Calculated properties

| Formula | Symmetry | Case | Functional | Remark | Result |
|---|---|---|---|---|---|
| amorphous indium gallium zinc oxide with an atomic ratio of In:Ga:Zn = 2:3:1 | - | 24 In atoms, defect-free, quenched sample 3 | HSE06 on r2SCAN geometries | such values missed their lab check, which had only other elements; a learned potential made the glass | mean absolute ¹¹⁵In NQCC (C_Q) over all In nuclei 216 MHz; mean absolute value of C_Q (e²qQ/h) for ¹¹⁵In in the 3 InO5 polyhedra 315 MHz; mean absolute value of C_Q (e²qQ/h) for ¹¹⁵In in the 19 InO6 polyhedra 189 MHz |
| (CH3)2NNH2(ads) on PF3-precovered Ru(0001) with a PF3 areal density of 2.9 × 10^14 cm⁻² | - | in-plane cell area 1.02 nm² | optB88-vdW//rev-vdW-DF2 | the same calculation in rev-vdW-DF2 missed its lab check on clean surfaces | E<sub>ad</sub> (negative = bound) -2.23 eV; weakening of adsorption relative to the clean surface (positive if weaker) -0.42 eV |
| gas-phase addition Mo((CH3)3CN)2Cl2 + BCl3 → Mo(BCl2NC(CH3)3)((CH3)3CN)Cl3 | - | - | PW6B95-D3(BJ)//ωB97X-D3(BJ) | not checked against measurements | ΔH of reaction at 298 K -66.9 kJ mol⁻¹ |
| theta-aluminium oxide | - | vacancy–N complex (V<sub>Al</sub>–N<sub>O</sub>), charge -1, spin 1/2, on the Al site with 4 O at a mean 1.77 Å and the O site with 3 Al at a mean 1.79 Å, about C1 symmetry, nucleus: Al with 3 O at 1.74 to 1.78 Å and 1 N at 1.89 Å, 1.89 Å from the atom with the most spin | PBEsol on HSE06 geometries | this charge is never the stable one; the isotropic part lacks core polarization | ²⁷Al isotropic hyperfine coupling constant -12.6 MHz; ²⁷Al anisotropic hyperfine constant b (A∥ = a + 2b) 2.24 MHz |
| Si<sub>2</sub>CN<sub>4</sub> (silicon carbodiimide nitride) | Aea2 | substitutional Pd on the C site (Pd<sub>C</sub>), with chemical potentials relative to the elements of 0 eV for Pd and 0 eV for C | r2SCAN with HSE06 band edges | the host itself is unstable; the chemical potentials are unsure; not converged with the cell's size; an unsure finite-size correction; not checked against measurements | formation energy at the VBM for charge state -3 17.06 eV |
| transition state of the gas-phase oxidative addition Rh(C2H4)Cp + HF → RhH(C2H4)CpF | - | singlet path | ωB97X-D3(BJ) | - | absolute value of the imaginary frequency 1097 1/cm; Σq_Hirshfeld (atoms of reactant 1) 0.24 e |
| TiO<sub>2</sub>(001) (anatase, hydroxylated, terminal OH at 4.7 nm⁻²) | - | C atom (in C7H20NSi, which has no bond to the surface; bonded to 2 H, N and C; one of 2 alike) of reacted SiMe3(NEt2) (turned into C7H20NSi (with H from the slab, with no bond to the surface)), coverage 0.78 per nm² | r2SCAN+rVV10 | the real surface's full reconstruction is left out; other products may be lower | C-H bond distance 1.09 angstrom; C-N bond distance 1.50 angstrom; C–C bond length 1.51 angstrom; vertical distance above the highest heavy atom of the adsorbate-free surface 2.7 angstrom |
| NbSi<sub>2</sub> (niobium disilicide) | P6<sub>2</sub>22 | free-standing (10-11) nanofilm (thickness 0.43 nm), 11 atomic layers, both faces Si-terminated and cut 0.67 Å above the next Si layer, 300 K, current along [11-2-3] | PBEsol on rescaled r2SCAN geometries | not checked against measurements; the relaxation wasn't fully converged; functionals differ widely on its moments | width-normalized ballistic conductance 2.24 G₀/nm; ballistic conductance per unit cross-sectional area 0.406 ×10¹⁵ S/m²; ballistic G/A as a fraction of the bulk value 1.08; conductivity relative to bulk at the same constant relaxation time 0.355; percentage of ballistic conductance carried by majority-spin electrons 47 % |
| alpha-quartz silicon dioxide | P3<sub>2</sub>21 | O–Hf complex (O<sub>i</sub>–Hf<sub>Si</sub>), in its lowest form at each charge | DFT-HSE06 | not checked against measurements | trace of the relaxation volume tensor for q = -1, E<sub>F</sub> at the VBM 32.5 Å3; charge-state -1 relaxation volume, Fermi level pinned to the conduction band edge 15.7 Å3 |
| ligand redistribution GeCl<sub>4</sub>(g) + BBr<sub>3</sub>(g) → GeBrCl<sub>3</sub>(g) + BBr<sub>2</sub>Cl(g) | - | - | transition-state theory with Eckart tunneling on PBE0-D3(BJ)//ωB97X-D3(BJ) | not checked against measurements | log₁₀ of the rate coefficient in cm³ molecule⁻¹ s⁻¹ at 100 °C in the high-pressure limit -28.1; log₁₀ of the rate coefficient in cm³ molecule⁻¹ s⁻¹ at 200 °C in the high-pressure limit -25.3; log₁₀ of the rate coefficient in cm³ molecule⁻¹ s⁻¹ at 300 °C in the high-pressure limit -23.5; log₁₀ of the rate coefficient in cm³ molecule⁻¹ s⁻¹ at 400 °C in the high-pressure limit -22.1 |
| amorphous In-Ga oxide (In:Ga = 3:1) | - | Ga atom (bonded to 4 O at 1.82 to 1.90 Å), defect-free, quenched sample 5 | HSE06 on r2SCAN geometries | such values missed their lab check; a learned potential made the glass | gallium-71 quadrupolar coupling C_Q -10.4 MHz |
| o-hafnium dioxide | Pca2<sub>1</sub> | Y–La complex (Y<sub>Hf</sub>–La<sub>Hf</sub>), charge -1, spin 1/2, about C1 symmetry, nucleus: O with 1 O at 2.12 Å, 3 Hf at 2.18 to 2.23 Å and 1 Y at 2.40 Å, 2.12 Å from the atom with the most spin | DFT-HSE06 | this charge is never the stable one; the electron may be partly the host's own | a<sub>iso</sub>(¹⁷O) -65.8 MHz; anisotropic ¹⁷O hyperfine coupling constant b (A∥ = a + 2b) -58.9 MHz; ¹⁷O C<sub>Q</sub> -5.67 MHz; quadrupole asymmetry parameter 0.47; integrated spin magnetization in the atom's Voronoi volume 0.356 electrons; site-projected net spin of s character (PAW sphere) 0.010 electrons |
| bare Si0.5Ge0.5(100), with buckled dimers (p(2×2)) | - | surface Ge atom (bonded to 3 Si, and to B of the adsorbate; 0.4 Å below the adsorbate-free surface's top heavy atom) beside reacted BF3 (split into BF2 (on Ge) and F (on Si)), coverage 0.82 per nm² | HSE06 ΔSCF on r2SCAN+rVV10 geometries | its lab check passed, but had no case like this; one random arrangement of the alloy; a 3p hole stands in for the 3d one; other products may be lower | binding energy E<sub>b</sub> of the germanium 3d5/2 level with respect to the vacuum level of the surface without adsorbates (calibrated to one measured line) 34.12 eV; Ge 3d5/2 chemical shift referenced to the substrate's own Ge 3d5/2 line 0.18 eV |
| one S atom on free-standing monolayer h-BN, Stone–Wales defected | - | the relaxed defect's two sides differ, and one is called the upper, where it lands from below | r2SCAN+rVV10 | bonds of the sheet break open; the atom heals the defect | calculated E<sub>LUMO</sub> − E<sub>HOMO</sub> at Γ (72 sheet atoms per periodic cell) 3.51 eV |
| ZnInGaO<sub>4</sub> (IGZO) | R3m | substitutional Pb on the Ga site (Pb<sub>Ga</sub>), ordered model, charge +1, no free-carrier scattering, 1e20 defects/cm³, averaged over directions | r2SCAN + T-matrix and Boltzmann transport | this method missed its lab check on dopants that give free carriers; the defect's scattering is probably a little low; the real, disordered material conducts heat much less well | LTC at room temperature with the defect modelled solely by changes in interatomic force constants 21.9 W m-1 K-1 |
| Ti<sub>2</sub>CN | I4<sub>1</sub>/amd | fluorine trapped by the nitrogen vacancy, F next to 6 Ti | DFT-r2SCAN | - | smallest ħω of the three localized F modes in a rigid host lattice 33 meV; intermediate ħω of the three localized F modes in a rigid host lattice 33 meV; ħω_max of the three F modes (fixed host) 35 meV |
| interstitial H in amorphous In-W oxide (In:W = 14:1) | - | mean over sites | DFT-r2SCAN | a learned potential made the glass; not checked against measurements; leaves out levels buried in the valence band, so may be too shallow; some of its traps are shallow in r2SCAN, and may ionise in a larger cell | filled Kohn-Sham defect level relative to the conduction band minimum, charge -1, as a hydroxyl beside two trapped electrons -0.14 eV |
| the aqueous cleavage of the Si-O bond of SiF3-OHf(OH)3 (a cluster model of a silicate of Hf) by H3PO4 | - | 3 further explicit waters, etchant at 1 mol/L, associative path | ωB97M-V/SMD//B3LYP-D4 | this method missed its lab check; includes the metal's uptake of water; the metal may hold too few waters; forms with a further bridge, which can be much lower, were left out | ΔG of the product complex vs. separated reactants (25 °C) -40.7 kJ mol⁻¹ |
| ZnO:La with compensating cation vacancies, layered hexagonal with the layers fixed flat, cation-site fractions 8.33% La and 4.17% vacant | - | stress-free, one quasi-random Zn42La4O48 cell | DFT-PBEsol | not checked against measurements | lattice parameter a 3.443 angstrom; c-axis lattice parameter 4.610 angstrom |
| clean (100) surface of tungsten | - | one impact of a neutral 25 eV He atom, incident along the normal, on a line that passes 1.18 Å from W at the top and 1.79 Å from W at the top, slab at 0 K | r2SCAN molecular dynamics | one trajectory, not a mean | outgoing kinetic energy of the scattered helium projectile 7.10 eV; ratio of outgoing to incoming kinetic energy for scattered helium 28.4 %; exit angle of the scattered He from the surface normal 20 deg; angle between the incident and final velocities of the scattered He 160 deg |
| the reaction NiCp(NO)* → Ni(cyclo[CCHCHCHCH])(NO)* + H* on Al/Ni-terminated NiAl(110) precovered with 12.8 Al per nm² | - | 0.94 nm² cell | harmonic transition-state theory on RPBE//rev-vdW-DF2 | the surface itself rearranges; the barrier may be too low, as DFT didn't follow the whole path; may be too fast, as any rise to the separated fragments isn't counted | log10 of the forward rate constant in s⁻¹ at 200 °C -5.2; log10 of the forward rate constant in s⁻¹ at 300 °C -2.1; log10 of the forward rate constant in s⁻¹ at 400 °C 0.1; log10 of the reactive sticking probability at 300 °C -3.4 |
| reaction 3 MoO2Br2(g) + 4 SiH4(g) → Mo(s) + 2 MoOBr3(g) + 4 SiO(g) + 8 H2(g) | - | - | ωB97M(2) with measured sublimation enthalpies | the same calculation in ωB97M-V missed its lab check | enthalpy of reaction at 298 K 4.75 eV |
| GeO<sub>2</sub> in the amorphous state | - | reaction Ge-O + CH3OH → Ge-OCH3 + H-O of one molecule with one Ge-O bond, at one 1.76 Å bond picked as typical, with the attacked Ge bonded to 4 O, and the leaving O to 2 Ge at an angle of 116° to the bond | r2SCAN on r2SCAN+rVV10 geometries | not checked against measurements; a learned potential made the glass | ΔE(free molecule + empty glass → pre-reaction complex) 0.31 eV |
| indium aluminum phosphide (InAlP<sub>2</sub>) | P-4m2 | W interstitial (W<sub>i</sub>) | G0W0@r2SCAN + r2SCAN relaxation energies | a lower state may be missing; spin-orbit coupling matters here, and is left out; less sure for a partly filled d or f shell; not converged with the cell's size; not checked against measurements | (+/0) donor level above the valence band 1.35 eV |